Relaxed structures from a DFT study of NbN (Fm-3m); in tension along [211]

They can include metastable forms, forms that only their symmetry keeps from distorting, and reference structures, such as a clean host or a free molecule. Many lattices were held, and may come from another functional.

The crystal (NbN), relaxed in r2SCAN with its tensile strain held at 1% and its other strains free:
{"group": "C2/m", "cell": {"a": 5.375, "b": 3.11, "c": 3.129, "beta": 124.68}, "sites": [["N", "2d", 0, 0.5, 0.5], ["Nb", "2a", 0, 0, 0]]}

The crystal (NbN), relaxed in r2SCAN with its tensile strain held at 2.5% and its other strains free:
{"group": "C2/m", "cell": {"a": 5.338, "b": 3.097, "c": 3.144, "beta": 123.83}, "sites": [["N", "2d", 0, 0.5, 0.5], ["Nb", "2a", 0, 0, 0]]}

The crystal (NbN), relaxed in r2SCAN with its tensile strain held at 5% and its other strains free:
{"group": "C2/m", "cell": {"a": 5.284, "b": 3.075, "c": 3.169, "beta": 122.42}, "sites": [["N", "2d", 0, 0.5, 0.5], ["Nb", "2a", 0, 0, 0]]}

The crystal (NbN), relaxed in r2SCAN with its tensile strain held at 7.5% and its other strains free:
{"group": "C2/m", "cell": {"a": 5.229, "b": 3.057, "c": 3.189, "beta": 120.93}, "sites": [["N", "2d", 0, 0.5, 0.5], ["Nb", "2a", 0, 0, 0]]}

The crystal (NbN), relaxed in r2SCAN with its tensile strain held at 10% and its other strains free:
{"group": "C2/m", "cell": {"a": 5.162, "b": 3.042, "c": 3.206, "beta": 119.34}, "sites": [["N", "2d", 0, 0.5, 0.5], ["Nb", "2a", 0, 0, 0]]}

The crystal (NbN), relaxed in r2SCAN with its tensile strain held at 12.5% and its other strains free:
{"group": "C2/m", "cell": {"a": 5.103, "b": 3.03, "c": 3.22, "beta": 117.73}, "sites": [["N", "2d", 0, 0.5, 0.5], ["Nb", "2a", 0, 0, 0]]}

The crystal (NbN), relaxed in r2SCAN with its tensile strain held at 15% and its other strains free:
{"group": "C2/m", "cell": {"a": 5.066, "b": 3.021, "c": 3.231, "beta": 116.12}, "sites": [["N", "2d", 0, 0.5, 0.5], ["Nb", "2a", 0, 0, 0]]}

The crystal (NbN), relaxed in r2SCAN with its tensile strain held at 17.5% and its other strains free:
{"group": "C2/m", "cell": {"a": 5.05, "b": 3.012, "c": 3.237, "beta": 114.5}, "sites": [["N", "2d", 0, 0.5, 0.5], ["Nb", "2a", 0, 0, 0]]}

The crystal (NbN), relaxed in r2SCAN with its tensile strain held at 20% and its other strains free:
{"group": "C2/m", "cell": {"a": 5.05, "b": 3.006, "c": 3.238, "beta": 112.86}, "sites": [["N", "2d", 0, 0.5, 0.5], ["Nb", "2a", 0, 0, 0]]}

The crystal (NbN), relaxed in r2SCAN with its tensile strain held at 22.5% and its other strains free:
{"group": "C2/m", "cell": {"a": 5.068, "b": 3.0, "c": 3.232, "beta": 111.17}, "sites": [["N", "2d", 0, 0.5, 0.5], ["Nb", "2a", 0, 0, 0]]}

The crystal (NbN), relaxed in r2SCAN with its tensile strain held at 27.5% and its other strains free:
{"group": "C2/m", "cell": {"a": 5.186, "b": 2.975, "c": 3.205, "beta": 107.99}, "sites": [["N", "2d", 0, 0.5, 0.5], ["Nb", "2a", 0, 0, 0]]}

The crystal (NbN), relaxed in r2SCAN with its tensile strain held at 26.25% and its other strains free:
{"group": "C2/m", "cell": {"a": 5.138, "b": 2.984, "c": 3.216, "beta": 108.75}, "sites": [["N", "2d", 0, 0.5, 0.5], ["Nb", "2a", 0, 0, 0]]}

The crystal (NbN), relaxed in r2SCAN with its tensile strain held at 25% and its other strains free:
{"group": "C2/m", "cell": {"a": 5.111, "b": 2.989, "c": 3.223, "beta": 109.56}, "sites": [["N", "2d", 0, 0.5, 0.5], ["Nb", "2a", 0, 0, 0]]}

The crystal (NbN), relaxed in PBEsol with its tensile strain held at 1% and its other strains free:
{"group": "C2/m", "cell": {"a": 5.338, "b": 3.089, "c": 3.107, "beta": 124.68}, "sites": [["N", "2d", 0, 0.5, 0.5], ["Nb", "2a", 0, 0, 0]]}

The crystal (NbN), relaxed in PBEsol with its tensile strain held at 2.5% and its other strains free:
{"group": "C2/m", "cell": {"a": 5.302, "b": 3.076, "c": 3.123, "beta": 123.84}, "sites": [["N", "2d", 0, 0.5, 0.5], ["Nb", "2a", 0, 0, 0]]}

The crystal (NbN), relaxed in PBEsol with its tensile strain held at 5% and its other strains free:
{"group": "C2/m", "cell": {"a": 5.248, "b": 3.055, "c": 3.147, "beta": 122.43}, "sites": [["N", "2d", 0, 0.5, 0.5], ["Nb", "2a", 0, 0, 0]]}

The crystal (NbN), relaxed in PBEsol with its tensile strain held at 7.5% and its other strains free:
{"group": "C2/m", "cell": {"a": 5.194, "b": 3.037, "c": 3.168, "beta": 120.96}, "sites": [["N", "2d", 0, 0.5, 0.5], ["Nb", "2a", 0, 0, 0]]}

The crystal (NbN), relaxed in PBEsol with its tensile strain held at 10% and its other strains free:
{"group": "C2/m", "cell": {"a": 5.129, "b": 3.023, "c": 3.186, "beta": 119.39}, "sites": [["N", "2d", 0, 0.5, 0.5], ["Nb", "2a", 0, 0, 0]]}

The crystal (NbN), relaxed in PBEsol with its tensile strain held at 12.5% and its other strains free:
{"group": "C2/m", "cell": {"a": 5.069, "b": 3.01, "c": 3.203, "beta": 117.81}, "sites": [["N", "2d", 0, 0.5, 0.5], ["Nb", "2a", 0, 0, 0]]}

The crystal (NbN), relaxed in PBEsol with its tensile strain held at 15% and its other strains free:
{"group": "C2/m", "cell": {"a": 5.031, "b": 3.0, "c": 3.216, "beta": 116.24}, "sites": [["N", "2d", 0, 0.5, 0.5], ["Nb", "2a", 0, 0, 0]]}

The crystal (NbN), relaxed in PBEsol with its tensile strain held at 17.5% and its other strains free:
{"group": "C2/m", "cell": {"a": 5.011, "b": 2.992, "c": 3.225, "beta": 114.66}, "sites": [["N", "2d", 0, 0.5, 0.5], ["Nb", "2a", 0, 0, 0]]}

The crystal (NbN), relaxed in PBEsol with its tensile strain held at 20% and its other strains free:
{"group": "C2/m", "cell": {"a": 5.007, "b": 2.985, "c": 3.227, "beta": 113.03}, "sites": [["N", "2d", 0, 0.5, 0.5], ["Nb", "2a", 0, 0, 0]]}

The crystal (NbN), relaxed in PBEsol with its tensile strain held at 22.5% and its other strains free:
{"group": "C2/m", "cell": {"a": 5.021, "b": 2.98, "c": 3.223, "beta": 111.36}, "sites": [["N", "2d", 0, 0.5, 0.5], ["Nb", "2a", 0, 0, 0]]}

The crystal (NbN), relaxed in PBEsol with its tensile strain held at 27.5% and its other strains free:
{"group": "C2/m", "cell": {"a": 5.12, "b": 2.961, "c": 3.196, "beta": 108.04}, "sites": [["N", "2b", 0, 0.5, 0], ["Nb", "2c", 0, 0, 0.5]]}

The crystal (NbN), relaxed in PBEsol with its tensile strain held at 26.25% and its other strains free:
{"group": "C2/m", "cell": {"a": 5.08, "b": 2.968, "c": 3.206, "beta": 108.85}, "sites": [["N", "2d", 0, 0.5, 0.5], ["Nb", "2a", 0, 0, 0]]}

The crystal (NbN), relaxed in PBEsol with its tensile strain held at 25% and its other strains free:
{"group": "C2/m", "cell": {"a": 5.057, "b": 2.972, "c": 3.214, "beta": 109.69}, "sites": [["N", "2d", 0, 0.5, 0.5], ["Nb", "2a", 0, 0, 0]]}

The crystal (NbN), relaxed in RPBE with its tensile strain held at 1% and its other strains free:
{"group": "C2/m", "cell": {"a": 5.413, "b": 3.132, "c": 3.15, "beta": 124.68}, "sites": [["N", "2d", 0, 0.5, 0.5], ["Nb", "2a", 0, 0, 0]]}

The crystal (NbN), relaxed in RPBE with its tensile strain held at 2.5% and its other strains free:
{"group": "C2/m", "cell": {"a": 5.377, "b": 3.119, "c": 3.166, "beta": 123.83}, "sites": [["N", "2d", 0, 0.5, 0.5], ["Nb", "2a", 0, 0, 0]]}

The crystal (NbN), relaxed in RPBE with its tensile strain held at 5% and its other strains free:
{"group": "C2/m", "cell": {"a": 5.325, "b": 3.097, "c": 3.19, "beta": 122.43}, "sites": [["N", "2d", 0, 0.5, 0.5], ["Nb", "2a", 0, 0, 0]]}

The crystal (NbN), relaxed in RPBE with its tensile strain held at 7.5% and its other strains free:
{"group": "C2/m", "cell": {"a": 5.272, "b": 3.08, "c": 3.21, "beta": 120.94}, "sites": [["N", "2d", 0, 0.5, 0.5], ["Nb", "2a", 0, 0, 0]]}

The crystal (NbN), relaxed in RPBE with its tensile strain held at 10% and its other strains free:
{"group": "C2/m", "cell": {"a": 5.211, "b": 3.064, "c": 3.227, "beta": 119.37}, "sites": [["N", "2d", 0, 0.5, 0.5], ["Nb", "2a", 0, 0, 0]]}

The crystal (NbN), relaxed in RPBE with its tensile strain held at 12.5% and its other strains free:
{"group": "C2/m", "cell": {"a": 5.155, "b": 3.051, "c": 3.242, "beta": 117.78}, "sites": [["N", "2d", 0, 0.5, 0.5], ["Nb", "2a", 0, 0, 0]]}

The crystal (NbN), relaxed in RPBE with its tensile strain held at 15% and its other strains free:
{"group": "C2/m", "cell": {"a": 5.123, "b": 3.041, "c": 3.253, "beta": 116.2}, "sites": [["N", "2d", 0, 0.5, 0.5], ["Nb", "2a", 0, 0, 0]]}

The crystal (NbN), relaxed in RPBE with its tensile strain held at 17.5% and its other strains free:
{"group": "C2/m", "cell": {"a": 5.112, "b": 3.031, "c": 3.258, "beta": 114.59}, "sites": [["N", "2d", 0, 0.5, 0.5], ["Nb", "2a", 0, 0, 0]]}

The crystal (NbN), relaxed in RPBE with its tensile strain held at 20% and its other strains free:
{"group": "C2/m", "cell": {"a": 5.119, "b": 3.024, "c": 3.257, "beta": 112.96}, "sites": [["N", "2d", 0, 0.5, 0.5], ["Nb", "2a", 0, 0, 0]]}

The crystal (NbN), relaxed in RPBE with its tensile strain held at 25% and its other strains free:
{"group": "C2/m", "cell": {"a": 5.205, "b": 3.005, "c": 3.233, "beta": 109.67}, "sites": [["N", "2d", 0, 0.5, 0.5], ["Nb", "2a", 0, 0, 0]]}

The crystal (NbN), relaxed in RPBE with its tensile strain held at 27.5% and its other strains free:
{"group": "C2/m", "cell": {"a": 5.324, "b": 2.989, "c": 3.2, "beta": 108.13}, "sites": [["N", "2d", 0, 0.5, 0.5], ["Nb", "2a", 0, 0, 0]]}

The crystal (NbN), relaxed in RPBE with its tensile strain held at 22.5% and its other strains free:
{"group": "C2/m", "cell": {"a": 5.147, "b": 3.016, "c": 3.249, "beta": 111.31}, "sites": [["N", "2d", 0, 0.5, 0.5], ["Nb", "2a", 0, 0, 0]]}
